DFT results

compound  functional  remark  fragmentation energy at 0 K [eV]
the gas-phase dissociation Ru(allyl)(CO)⁺ → Ru(CO) + allyl⁺  ωB97M-V//ωB97X-D3(BJ)  not checked against measurements  3.89
gas-phase dissociation Ti(NH2)2(NMe2)2⁺ → Ti(NH2)(NMe2)2⁺ + NH2  ωB97M-V//ωB97X-D3(BJ)  not checked against measurements  2.62
loss of F⁺ from gas-phase SiF₂(NH₂)₂⁺ leaving neutral SiF(NH₂)₂  ωB97M-V//ωB97X-D3(BJ)  not checked against measurements  14.80
the gas-phase dissociation MoOCl(NEt2)⁻ → MoCl(NEt2)⁻ + O  ωB97M-V//ωB97X-D3(BJ)  not checked against measurements; a ground state's spin is unsure  6.79